First-principles data

Q: What does LAK on r²SCAN geometries give for a Ga atom (with a share of the trapped electrons; neighbours O at 1.84, 1.84, 1.86 and 1.89 Å; nearest metal Ga at 2.70 Å; 2.25 Å from the defect) at an O vacancy (charge 0; the missing O was bonded to 1 In, 1 Ga and 2 Zn; nearest metals In at 1.9 Å, Zn at 2.0 Å, Zn at 2.2 Å, Ga at 2.3 Å and Zn at 3.6 Å) in InGaZnO₄ in a low-density amorphous state at 5.53 g/cm³ (remark: such values missed their lab check; a learned potential made the glass; the sign means little, as η is near 1)?
A: The ⁷¹Ga quadrupolar coupling constant C_Q is 17.3 MHz and the quadrupole asymmetry parameter η is 0.89.